Relaxed structures from a DFT study of Si on C's site at the Frank partial of interstitial type in C (Fd-3m)

They can include metastable forms and reference structures, such as a clean host or a free molecule. Learned potentials proposed many of the starting structures, and made any amorphous part.

The defect in the dipole's cell (C623Si), relaxed in r2SCAN:
624
Lattice="13.1884 -13.3421 0.0001 13.2961 13.3421 0.0001 0 0 10.0687" pbc="T T T"
C 16.675 -8.154 0.004
C 16.702 -6.627 0.029
C 12.282 -6.462 0.007
C 9.33 -6.068 0.001
C 13.758 -5.962 0.022
C 9.312 -4.504 0.026
C 13.767 -4.424 0.048
C 10.79 -3.916 0.045
C 18.376 2.107 0.047
C 15.315 3.932 0.043
C 12.336 4.427 0.048
C 16.793 4.532 0.023
C 12.346 5.967 0.022
C 16.777 6.092 0
C 13.823 6.472 0.006
C 9.405 6.628 0.03
C 9.434 8.155 0.004
C 18.185 -6.255 0.051
C 18.21 -4.693 0.067
C 19.689 -4.33 0.07
C 15.259 -3.959 0.064
C 19.749 -2.76 0.086
C 15.277 -2.401 0.094
C 10.78 -2.346 0.078
C 7.779 -1.942 0.083
C 16.769 -1.933 0.119
C 12.286 -1.818 0.086
C 12.296 -0.249 0.112
C 13.795 0.258 0.111
C 13.814 1.826 0.085
C 9.317 1.924 0.126
C 10.819 2.391 0.097
C 15.324 2.36 0.074
C 6.369 2.743 0.091
C 10.84 3.956 0.066
C 6.423 4.323 0.071
C 7.898 4.69 0.069
C 7.924 6.252 0.051
C 16.657 -0.33 0.167
C 9.325 0.307 0.191
C 7.85 -0.163 0.294
Si 18.349 0.254 0.31
C 5.331 -0.9 1.007
C 20.777 0.918 1.05
C 23.577 -1.252 1.146
C 3.877 -0.721 1.073
C 22.244 -0.707 1.102
C 3.867 0.714 1.095
C 22.229 0.731 1.077
C 2.532 1.26 1.144
C 12.997 -12.576 1.158
C 15.849 -10.583 1.205
C 11.586 -10.528 1.191
C 13.008 -10.007 1.205
C 8.637 -8.693 1.22
C 13.014 -8.493 1.233
C 10.092 -8.066 1.232
C 14.475 -8.012 1.248
C 7.136 -6.298 1.242
C 7.115 -4.745 1.244
C 4.12 -3.133 1.19
C 21.955 -3.113 1.228
C 23.449 -2.753 1.207
C 5.549 -2.387 1.182
C 24.911 1.278 1.153
C 20.559 2.413 1.19
C 4.156 3.115 1.224
C 21.988 3.149 1.194
C 18.996 4.777 1.247
C 18.974 6.326 1.242
C 11.632 8.019 1.248
C 16.015 8.083 1.231
C 13.092 8.502 1.233
C 17.472 8.713 1.218
C 13.099 10.016 1.205
C 14.52 10.539 1.19
C 14.491 12.074 1.152
C 13.109 12.585 1.158
C 17.394 -8.726 1.26
C 18.912 -6.853 1.311
C 10.072 -6.535 1.256
C 14.492 -6.491 1.275
C 15.977 -6.059 1.292
C 11.542 -5.964 1.271
C 20.414 -4.941 1.309
C 15.998 -4.509 1.318
C 11.535 -4.417 1.298
C 17.49 -4.092 1.335
C 8.565 -4.033 1.289
C 13.026 -3.897 1.312
C 8.533 -2.417 1.331
C 13.032 -2.342 1.34
C 10.033 -1.831 1.347
C 16.069 1.849 1.341
C 13.069 2.349 1.34
C 17.579 2.482 1.329
C 13.077 3.904 1.312
C 8.619 4.093 1.337
C 17.536 4.074 1.295
C 14.569 4.429 1.297
C 10.108 4.511 1.319
C 5.697 4.935 1.308
C 14.564 5.976 1.27
C 10.131 6.061 1.293
C 11.615 6.496 1.275
C 16.034 6.554 1.255
C 7.198 6.85 1.311
C 8.715 8.727 1.261
C 17.525 -2.497 1.376
C 19.039 -2.116 1.446
C 14.537 -1.846 1.357
C 14.527 -0.268 1.392
C 10.058 -0.233 1.412
C 16.01 0.234 1.413
C 11.553 0.276 1.381
C 11.561 1.849 1.356
C 7.085 2.096 1.421
C 8.582 2.501 1.375
C 7.12 0.436 1.665
C 19.079 -0.5 1.794
C 5.732 -0.066 2.156
C 20.415 0.062 2.213
C 4.636 1.048 2.343
C 13.672 -12.064 2.42
C 3.355 -2.727 2.435
C 3.25 -1.241 2.362
C 21.495 -1.044 2.362
C 1.86 -0.752 2.397
C 24.255 -0.749 2.408
C 1.854 0.757 2.405
C 24.247 0.761 2.4
C 22.859 1.252 2.37
C 22.753 2.74 2.438
C 12.436 12.073 2.421
C 13.712 -10.526 2.458
C 10.867 -10.032 2.456
C 15.155 -10.046 2.47
C 10.838 -8.528 2.484
C 15.193 -8.547 2.501
C 16.675 -8.153 2.521
C 12.286 -7.987 2.498
C 7.869 -6.736 2.5
C 16.703 -6.627 2.546
C 12.284 -6.461 2.524
C 9.329 -6.07 2.519
C 13.76 -5.96 2.539
C 9.311 -4.504 2.544
C 6.38 -4.315 2.491
C 6.321 -2.758 2.478
C 21.251 -2.519 2.485
C 4.863 2.519 2.477
C 19.788 2.785 2.483
C 19.731 4.342 2.494
C 16.793 4.533 2.546
C 21.189 5.069 2.487
C 12.346 5.967 2.539
C 16.776 6.093 2.52
C 13.823 6.472 2.524
C 9.406 6.628 2.547
C 18.24 6.76 2.5
C 13.82 7.997 2.497
C 9.434 8.155 2.522
C 18.216 8.294 2.485
C 15.269 8.542 2.483
C 10.916 8.552 2.502
C 15.241 10.045 2.454
C 10.953 10.052 2.471
C 12.395 10.534 2.458
C 18.185 -6.255 2.568
C 18.212 -4.692 2.586
C 13.77 -4.42 2.566
C 19.692 -4.334 2.593
C 15.265 -3.953 2.582
C 10.789 -3.916 2.563
C 19.748 -2.767 2.618
C 15.284 -2.388 2.613
C 10.78 -2.346 2.596
C 7.779 -1.942 2.6
C 16.787 -1.925 2.643
C 12.285 -1.818 2.604
C 12.294 -0.249 2.633
C 13.792 0.257 2.634
C 13.815 1.826 2.603
C 9.317 1.924 2.643
C 18.338 1.991 2.599
C 10.819 2.391 2.614
C 15.326 2.359 2.593
C 6.369 2.743 2.608
C 15.315 3.931 2.562
C 10.841 3.956 2.583
C 6.423 4.323 2.588
C 12.336 4.427 2.566
C 7.898 4.69 2.586
C 7.924 6.252 2.569
C 16.782 -0.313 2.711
C 9.325 0.307 2.708
C 7.85 -0.163 2.811
C 18.273 0.128 2.86
C 5.33 -0.9 3.524
C 20.787 0.906 3.54
C 3.876 -0.721 3.59
C 22.254 -0.708 3.626
C 3.867 0.715 3.612
C 22.24 0.73 3.604
C 12.998 -12.576 3.676
C 15.849 -10.583 3.722
C 11.588 -10.528 3.708
C 13.009 -10.007 3.722
C 8.636 -8.696 3.737
C 10.092 -8.067 3.749
C 4.12 -3.132 3.707
C 21.955 -3.113 3.746
C 23.45 -2.754 3.726
C 5.549 -2.387 3.699
C 23.583 -1.254 3.669
C 2.532 1.26 3.661
C 24.913 1.278 3.671
C 20.562 2.401 3.702
C 4.156 3.115 3.741
C 21.988 3.147 3.71
C 16.014 8.083 3.748
C 17.472 8.713 3.735
C 13.099 10.016 3.722
C 14.52 10.539 3.707
C 14.491 12.075 3.669
C 13.11 12.585 3.677
C 17.394 -8.727 3.777
C 13.015 -8.493 3.75
C 14.475 -8.012 3.765
C 18.912 -6.854 3.828
C 10.072 -6.536 3.773
C 14.492 -6.491 3.792
C 7.135 -6.3 3.758
C 15.977 -6.059 3.809
C 11.542 -5.964 3.788
C 20.414 -4.943 3.827
C 7.115 -4.746 3.762
C 15.999 -4.509 3.835
C 11.536 -4.417 3.815
C 8.565 -4.034 3.806
C 13.028 -3.896 3.829
C 8.533 -2.417 3.848
C 17.576 2.438 3.846
C 13.077 3.904 3.83
C 17.541 4.058 3.806
C 14.569 4.428 3.815
C 10.108 4.511 3.836
C 18.993 4.769 3.763
C 5.697 4.935 3.825
C 14.564 5.976 3.788
C 10.131 6.061 3.81
C 18.973 6.323 3.759
C 11.615 6.496 3.792
C 16.033 6.554 3.773
C 7.198 6.848 3.829
C 11.632 8.018 3.765
C 13.092 8.502 3.75
C 8.716 8.727 3.779
C 17.489 -4.095 3.853
C 17.525 -2.503 3.892
C 13.034 -2.341 3.857
C 19.024 -2.107 3.945
C 10.032 -1.831 3.864
C 14.542 -1.844 3.873
C 14.546 -0.269 3.897
C 10.057 -0.234 3.929
C 16.047 0.239 3.928
C 11.552 0.276 3.899
C 11.561 1.849 3.874
C 16.076 1.842 3.86
C 7.085 2.096 3.938
C 13.07 2.348 3.857
C 8.582 2.501 3.892
C 8.619 4.093 3.854
C 18.983 -0.426 4.209
C 7.12 0.436 4.182
C 5.731 -0.066 4.673
C 20.378 0.076 4.686
C 13.672 -12.064 4.938
C 3.25 -1.241 4.88
C 21.473 -1.043 4.868
C 1.86 -0.752 4.915
C 24.256 -0.749 4.928
C 1.854 0.757 4.922
C 24.25 0.762 4.919
C 4.636 1.048 4.86
C 22.862 1.253 4.887
C 12.437 12.072 4.941
C 13.712 -10.526 4.975
C 10.867 -10.032 4.973
C 15.155 -10.046 4.987
C 10.838 -8.528 5.001
C 15.192 -8.547 5.018
C 16.675 -8.154 5.038
C 12.287 -7.986 5.015
C 7.868 -6.738 5.016
C 12.284 -6.461 5.041
C 9.329 -6.07 5.036
C 6.379 -4.316 5.008
C 6.321 -2.759 4.995
C 3.355 -2.727 4.952
C 21.246 -2.517 4.997
C 4.863 2.519 4.994
C 22.754 2.74 4.955
C 19.787 2.777 4.995
C 19.729 4.336 5.007
C 21.188 5.067 5.002
C 16.777 6.09 5.035
C 13.822 6.472 5.041
C 18.24 6.758 5.016
C 13.82 7.997 5.014
C 9.434 8.155 5.039
C 18.216 8.294 5.002
C 15.269 8.543 5
C 10.916 8.552 5.019
C 15.241 10.045 4.971
C 10.954 10.051 4.989
C 12.396 10.534 4.976
C 16.702 -6.627 5.063
C 18.185 -6.256 5.085
C 13.76 -5.96 5.056
C 18.21 -4.694 5.101
C 9.311 -4.505 5.061
C 13.77 -4.42 5.082
C 19.687 -4.33 5.104
C 15.265 -3.953 5.099
C 10.79 -3.916 5.079
C 19.739 -2.75 5.126
C 15.285 -2.387 5.129
C 10.78 -2.346 5.112
C 7.779 -1.943 5.117
C 12.287 -1.818 5.12
C 12.298 -0.25 5.146
C 13.804 0.256 5.146
C 13.818 1.825 5.119
C 18.329 1.965 5.115
C 10.819 2.391 5.131
C 15.328 2.355 5.111
C 6.369 2.743 5.125
C 15.317 3.928 5.078
C 10.84 3.956 5.1
C 6.423 4.322 5.105
C 12.335 4.427 5.083
C 16.795 4.525 5.059
C 7.898 4.689 5.103
C 12.346 5.967 5.056
C 7.924 6.25 5.085
C 9.406 6.627 5.064
C 16.787 -1.924 5.159
C 16.777 -0.303 5.226
C 9.324 0.307 5.225
C 9.317 1.924 5.161
C 7.849 -0.162 5.328
C 18.253 0.163 5.339
C 5.331 -0.9 6.042
C 20.778 0.914 6.04
C 3.877 -0.721 6.107
C 22.239 -0.707 6.135
C 3.867 0.714 6.129
C 22.231 0.731 6.112
C 12.998 -12.576 6.194
C 15.849 -10.584 6.239
C 11.587 -10.528 6.226
C 13.009 -10.007 6.239
C 4.12 -3.132 6.224
C 23.448 -2.753 6.241
C 5.549 -2.387 6.216
C 23.574 -1.253 6.182
C 2.532 1.26 6.178
C 24.913 1.278 6.189
C 20.561 2.405 6.216
C 21.988 3.148 6.225
C 13.099 10.016 6.239
C 14.52 10.539 6.225
C 14.491 12.074 6.187
C 13.11 12.585 6.194
C 8.637 -8.695 6.253
C 17.394 -8.727 6.294
C 13.014 -8.493 6.267
C 10.092 -8.066 6.265
C 14.475 -8.013 6.282
C 18.912 -6.855 6.344
C 10.072 -6.535 6.289
C 14.492 -6.491 6.309
C 7.135 -6.3 6.275
C 15.976 -6.06 6.326
C 11.542 -5.964 6.305
C 20.413 -4.945 6.34
C 7.115 -4.746 6.278
C 11.536 -4.417 6.332
C 8.565 -4.034 6.323
C 13.028 -3.896 6.346
C 21.953 -3.113 6.26
C 4.156 3.115 6.258
C 13.077 3.904 6.346
C 17.541 4.058 6.32
C 14.569 4.429 6.33
C 18.994 4.768 6.277
C 5.697 4.934 6.343
C 14.563 5.976 6.304
C 10.131 6.061 6.327
C 18.974 6.323 6.274
C 11.615 6.496 6.31
C 16.033 6.555 6.287
C 7.198 6.847 6.343
C 11.632 8.018 6.283
C 16.014 8.083 6.264
C 13.092 8.502 6.268
C 8.715 8.726 6.295
C 17.472 8.713 6.252
C 15.998 -4.511 6.351
C 17.487 -4.098 6.368
C 17.523 -2.506 6.404
C 8.533 -2.417 6.365
C 13.033 -2.341 6.373
C 19.025 -2.111 6.445
C 10.032 -1.831 6.381
C 14.541 -1.845 6.389
C 14.544 -0.27 6.413
C 10.057 -0.234 6.445
C 16.043 0.237 6.444
C 11.552 0.275 6.413
C 11.561 1.849 6.39
C 16.075 1.841 6.381
C 13.07 2.348 6.373
C 17.575 2.437 6.361
C 8.582 2.501 6.409
C 8.619 4.093 6.371
C 10.108 4.511 6.353
C 7.085 2.096 6.455
C 18.979 -0.43 6.672
C 7.12 0.436 6.699
C 5.732 -0.066 7.191
C 20.37 0.084 7.182
C 3.25 -1.241 7.397
C 21.462 -1.041 7.38
C 1.861 -0.752 7.432
C 24.251 -0.748 7.442
C 1.855 0.757 7.44
C 24.244 0.762 7.435
C 4.636 1.048 7.377
C 22.854 1.253 7.401
C 13.672 -12.064 7.456
C 13.712 -10.526 7.492
C 10.866 -10.032 7.489
C 15.155 -10.046 7.504
C 10.838 -8.528 7.518
C 15.192 -8.547 7.535
C 12.286 -7.987 7.532
C 7.869 -6.736 7.533
C 6.38 -4.315 7.524
C 6.321 -2.758 7.512
C 3.355 -2.727 7.469
C 21.244 -2.521 7.51
C 4.863 2.519 7.511
C 22.752 2.741 7.471
C 19.79 2.783 7.51
C 19.732 4.342 7.523
C 21.189 5.07 7.518
C 16.775 6.094 7.548
C 18.24 6.76 7.531
C 13.82 7.997 7.531
C 18.216 8.294 7.518
C 15.269 8.542 7.517
C 10.915 8.552 7.536
C 15.241 10.045 7.489
C 10.952 10.052 7.505
C 12.395 10.534 7.492
C 12.434 12.073 7.456
C 16.674 -8.155 7.555
C 16.701 -6.629 7.58
C 12.283 -6.462 7.558
C 18.184 -6.257 7.601
C 9.329 -6.07 7.552
C 13.759 -5.961 7.573
C 18.209 -4.698 7.616
C 9.311 -4.504 7.578
C 13.768 -4.422 7.599
C 19.689 -4.339 7.612
C 15.263 -3.956 7.615
C 10.789 -3.916 7.596
C 19.743 -2.777 7.628
C 15.282 -2.392 7.645
C 10.779 -2.346 7.629
C 7.779 -1.942 7.634
C 12.285 -1.818 7.636
C 13.814 1.826 7.635
C 18.333 1.987 7.627
C 10.819 2.391 7.648
C 15.325 2.359 7.627
C 6.369 2.743 7.643
C 15.315 3.932 7.593
C 10.84 3.956 7.617
C 6.423 4.322 7.623
C 12.336 4.427 7.6
C 16.792 4.535 7.571
C 7.898 4.689 7.62
C 12.346 5.967 7.573
C 7.924 6.252 7.602
C 13.822 6.472 7.558
C 9.405 6.627 7.581
C 9.434 8.155 7.556
C 16.783 -1.933 7.672
C 16.77 -0.315 7.736
C 12.294 -0.25 7.66
C 9.325 0.307 7.742
C 13.792 0.256 7.658
C 9.317 1.924 7.678
C 7.85 -0.163 7.845
C 18.253 0.12 7.82
C 5.331 -0.9 8.559
C 3.877 -0.721 8.624
C 22.235 -0.706 8.649
C 3.867 0.714 8.646
C 22.223 0.733 8.629
C 20.767 0.917 8.56
C 12.996 -12.576 8.711
C 11.586 -10.528 8.742
C 4.12 -3.133 8.741
C 5.549 -2.387 8.734
C 23.572 -1.252 8.697
C 2.533 1.26 8.696
C 24.91 1.278 8.705
C 20.562 2.414 8.736
C 21.988 3.15 8.742
C 14.52 10.539 8.741
C 14.49 12.074 8.703
C 13.109 12.585 8.71
C 15.849 -10.583 8.757
C 13.008 -10.007 8.756
C 8.637 -8.692 8.77
C 17.394 -8.727 8.811
C 13.014 -8.493 8.785
C 10.092 -8.066 8.782
C 14.474 -8.013 8.799
C 10.072 -6.535 8.807
C 14.491 -6.493 8.826
C 7.136 -6.298 8.792
C 15.975 -6.061 8.843
C 11.542 -5.964 8.822
C 7.116 -4.745 8.795
C 11.535 -4.417 8.849
C 8.565 -4.033 8.84
C 21.953 -3.113 8.775
C 23.447 -2.753 8.757
C 4.156 3.115 8.776
C 17.535 4.074 8.825
C 14.569 4.43 8.848
C 18.996 4.778 8.792
C 14.563 5.976 8.821
C 10.13 6.061 8.844
C 18.974 6.327 8.79
C 11.615 6.496 8.827
C 16.034 6.554 8.805
C 11.632 8.018 8.8
C 16.015 8.083 8.782
C 13.092 8.502 8.784
C 8.715 8.727 8.811
C 17.472 8.712 8.769
C 13.098 10.016 8.756
C 18.912 -6.854 8.862
C 20.413 -4.942 8.857
C 15.995 -4.515 8.868
C 17.484 -4.101 8.884
C 13.026 -3.898 8.863
C 17.52 -2.52 8.916
C 8.533 -2.417 8.882
C 13.032 -2.342 8.89
C 19.04 -2.149 8.933
C 10.032 -1.831 8.898
C 14.536 -1.848 8.904
C 14.527 -0.268 8.917
C 16.008 0.232 8.949
C 11.553 0.276 8.931
C 11.56 1.849 8.907
C 16.07 1.849 8.894
C 13.069 2.349 8.89
C 8.582 2.501 8.926
C 17.579 2.486 8.862
C 13.077 3.904 8.863
C 8.619 4.093 8.888
C 10.108 4.511 8.87
C 5.697 4.935 8.86
C 7.197 6.849 8.862
C 10.058 -0.233 8.963
C 7.085 2.096 8.973
C 19.047 -0.614 9.057
C 7.12 0.436 9.216
C 5.732 -0.066 9.708
C 20.365 0.035 9.678
C 3.25 -1.241 9.914
C 21.473 -1.047 9.903
C 1.86 -0.752 9.949
C 4.636 1.048 9.894
C 22.852 1.253 9.917
C 13.672 -12.064 9.972
C 13.712 -10.526 10.009
C 10.865 -10.033 10.007
C 15.155 -10.046 10.021
C 10.837 -8.528 10.035
C 12.285 -7.987 10.049
C 6.38 -4.315 10.042
C 6.321 -2.759 10.029
C 3.355 -2.727 9.986
C 21.249 -2.521 10.03
C 24.252 -0.748 9.958
C 1.854 0.757 9.956
C 24.243 0.762 9.951
C 4.863 2.519 10.028
C 22.75 2.741 9.988
C 19.797 2.826 10.028
C 19.744 4.361 10.042
C 21.191 5.077 10.037
C 13.82 7.997 10.049
C 18.216 8.294 10.036
C 15.269 8.542 10.034
C 15.241 10.045 10.006
C 10.952 10.052 10.022
C 12.395 10.534 10.009
C 12.434 12.073 9.972
C 15.192 -8.547 10.052
C 7.871 -6.732 10.051
C 18.24 6.76 10.05
C 10.915 8.552 10.053
